A Ga atom (bonded to 4 O at 1.83 to 1.92 Å) in amorphous InGaZnO4 quenched at 270 K/ps (defect-free, quenched sample 4) was studied in DFT-r2SCAN (remark: such values missed their lab check; a learned potential made the glass), where its ⁷¹Ga quadrupolar coupling constant C_Q equals 17.4 MHz and its quadrupolar asymmetry parameter η_Q equals 0.71.